{"compound": "ordered Mg₀.₂₅Zn₀.₇₅Se", "space_group": "P4̄3m", "system": "K interstitial, ordered alloy", "method": "DFT-r2SCAN", "remark": "this charge state isn't settled", "shortest K–Zn bond length, q = -1 [angstrom]": 2.91}
{"compound": "A-type La₂O₃", "system": "Hf-for-La substitution complexed with a Hf-for-La substitution, charge 0, on the O site with 4 La at 2.37 to 2.45 Å, atom: Hf with 5 O at 2.06 to 2.13 Å, part of the defect", "method": "r²SCAN ΔSCF", "remark": "such values missed their lab check, which had only other elements; the frozen core may make Hf's shifts 10 to 20% too large", "ΔEB(Hf 4f) relative to Hf_La (q = +1) [eV]": -1.13, "Hf 4f initial-state CLS vs. Hf_La (q = +1) [eV]": -0.56, "Hf 4f XPS shift due to final-state effects (referenced to hafnium substituting for lanthanum in the +1 charge state) [eV]": -0.57}
{"compound": "amorphous Ga-Zn oxide (Ga:Zn = 1:2)", "system": "O atom (neighbours Ga at 1.85 Å (which has 4 O), Ga at 1.92 Å (4 O), Ga at 2.00 Å (4 O); 2.51 Å from the defect) at interstitial H (charge -1; as H on metal; nearest metals Zn at 1.7 Å, Ga at 1.8 Å, Ga at 2.7 Å, Zn at 2.8 Å and Zn at 3.0 Å)", "method": "HSE06 on r²SCAN geometries", "remark": "such values missed their lab check; a learned potential made the glass; usually not the lowest form at this charge; includes a lasting rearrangement of the glass", "¹⁷O quadrupolar coupling constant C_Q [MHz]": 5.79, "asymmetry parameter η of the electric field gradient tensor": 0.19}
{"compound": "bare InP(110)", "system": "reaction AlMe3 → AlMe2* + Me* (dissociative adsorption), 1.47 nm² cell", "method": "RPBE//r²SCAN+rVV10", "remark": "r2SCAN+rVV10 missed its lab check on barriers", "Ea (relative to the adsorbed state) [eV]": 0.19, "ETS relative to separated reactants [eV]": -0.03, "ΔE‡_rev [eV]": 0.05}
{"compound": "bare GaN(10-10)", "system": "C atom (in C8H13Pt; bonded to 3 H and Pt; one of 2 alike) of reacted Pt(MeCp)Me3 (split into C8H13Pt (on Ga and N) and CH3 (on Ga)), coverage 1.01 per nm²", "method": "HSE06 ΔSCF on r²SCAN+rVV10 geometries", "remark": "its lab check passed, but had no case like this; other products may be lower", "C 1s core ionization energy (relative to the vacuum level of the surface with no adsorbate, calibrated using one experimental peak) [eV]": 288.87}
{"compound": "reaction Al(C2H5)(Cp)* → Al(Cp)* + C2H5* on Al/Ir-terminated IrAl(110)", "method": "harmonic transition-state theory on r²SCAN+rVV10//rev-vdW-DF2", "remark": "the same calculation in rev-vdW-DF2 missed its lab check on barriers; an adsorbate's ring lies on the surface, and has nearly left its metal; the barrier may be far too high, as the top wasn't joined to the reactant; no saddle, as the path falls straight to the products", "base-10 logarithm of the forward reaction rate constant in s⁻¹ at 200 °C": -2.4, "base-10 logarithm of the forward reaction rate constant in s⁻¹ at 300 °C": 0.4, "base-10 logarithm of the forward reaction rate constant in s⁻¹ at 400 °C": 2.5}
{"compound": "aqueous-phase deprotonation step [FeCl₃(H₂O)₃] → [FeCl₃(OH)(H₂O)]⁻ + H₂O + H⁺", "method": "LC-ωPBE-D3(BJ)/SMD//B3LYP-D4 with no outer waters and a literature proton hydration energy", "remark": "the same calculation in ωB97M-V/SMD missed its lab check; the method's mean absolute error on like measurements is 4.1 log units", "dissociation constant (pKa, 25 °C)": 2.0}
{"compound": "H₂O* → OH* + H* on Ru(0001) precovered with 1.3 cod nm⁻²", "system": "1.59 nm² cell, cod: 1,5-cyclooctadiene", "method": "RPBE//rev-vdW-DF2", "remark": "any barrier to entering the layer is left out", "transition-state energy relative to the gas-phase reactant [eV]": 0.66}
{"compound": "non-crystalline La₂Hf₂O₇", "system": "reaction Hf-O + HF → Hf-F + H-O of one molecule with one Hf-O bond, at one 2.27 Å bond between the attacked Hf (bonded to 6 O) and the leaving O (bonded to 2 Hf and 2 La, at 90°, 97° and 171° to the bond), selected for its low transition state", "method": "PBE0-D3(BJ) on r²SCAN+rVV10 geometries", "remark": "a learned potential made the glass", "theoretical supercell bandgap at the Γ point prior to insertion of the molecule [eV]": 6.05}
{"compound": "gaseous NiH(CH3)Cl2", "method": "ωB97X-V", "remark": "a species has a lower, rearranged form", "μ [D]": 2.28}
{"compound": "amorphous In-Ga-Zn-O (In:Ga:Zn = 1:2:1)", "system": "O atom (bonded to 2 In and 2 Zn; 2.86 Å from the defect) at an O vacancy (charge 0; the missing O was bonded to 1 In and 2 Ga; nearest metals Ga at 1.5 Å, Ga at 1.6 Å, In at 2.3 Å, Zn at 2.9 Å and Zn at 2.9 Å)", "method": "LAK on r²SCAN geometries", "remark": "such values missed their lab check; a learned potential made the glass; the sign means little, as η is near 1", "¹⁷O quadrupolar coupling constant C_Q [MHz]": -1.99}
{"compound": "the aqueous cleavage of the Si-Si bond of Si(OH)3-SiH2PH2 (a cluster model of phosphorus-doped silicon) by water", "system": "3 further explicit waters, in pure water, associative path", "method": "DLPNO-CCSD(T)/CBS//B3LYP-D4 plus ωB97M-V/SMD solvation", "remark": "this method missed its lab check; the change with temperature is unreliable", "lg(k/s⁻¹) per bond from Eyring theory in pure H2O at 80 °C": -4.6, "lg(k/s⁻¹) per bond from Eyring theory in pure H2O at 160 °C": -3.1}
{"compound": "rupture of the Si–N linkage upon H₂F₃⁻ attack on Si(NH₂)(OH)₂–NHSiH₃ (a molecular model of silicon nitride) in aqueous media", "system": "extra explicit waters: 3, etchant: 1 M, mechanism: associative", "method": "ωB97M-V/SMD//B3LYP-D4", "remark": "this method missed its lab check", "free energy of the product complex with respect to the isolated reactants at 25 °C [kJ/mol]": -81.6}
{"compound": "(C2H5)C5H5(a) → (C2H5)C5H4(a) + H(a) on iridium (100)", "system": "EtCpH: 1-ethylcyclopentadiene", "method": "optB88-vdW//rev-vdW-DF2", "remark": "not checked against measurements", "energy change of the surface reaction, each species adsorbed on its own [eV]": -0.66}
{"compound": "monoclinic HfO₂(1̄11) hydroxylated to 2.3 bridged and 2.3 terminal OH groups/nm²", "system": "C atom (in C8H10O2Ru; bonded to 2 H, C and Ru; one of 2 alike) of the adsorbed product of the step Ru(dmbd)(CO)3 → Ru(dmbd)(CO)2* + CO (dmbd = 2,3-dimethylbutadiene), 0.76 nm⁻² coverage", "method": "r²SCAN ΔSCF on r²SCAN+rVV10 geometries", "remark": "not checked against measurements; the product may have lower forms", "core-level C 1s binding-energy shift (relative to C bonded to 2 H, C and Ru in gaseous Ru(dmbd)(CO)3) [eV]": -1.20, "initial-state part of the C 1s shift (relative to C bonded to 2 H, C and Ru in gaseous Ru(dmbd)(CO)3) [eV]": -0.16, "final-state (screening) part of the C 1s shift (relative to C bonded to 2 H, C and Ru in gaseous Ru(dmbd)(CO)3) [eV]": -1.04}
{"compound": "3C-SiC", "space_group": "F4̄3m", "system": "Pt diffusing interstitially, path: the lowest for long-range travel, charge +2", "method": "DFT-HSE06", "remark": "a rival form or path lies close; not checked against measurements", "migration volume (positive if pressure raises the barrier) [Å³]": -4.7, "strain derivative of the migration barrier for biaxial strain in the (001) plane (tensile positive), minimum over orientations [meV/%]": -119, "rate of change of the diffusion barrier with equibiaxial tensile strain in the (001) plane, highest value over orientations [meV/%]": 351, "smallest signed change in migration barrier per unit tensile strain over all orientations, uniaxial stress along [110] [meV/%]": -132, "maximum strain derivative of the migration barrier over orientations, uniaxial stress along [110] (tensile strain positive) [meV/%]": 318}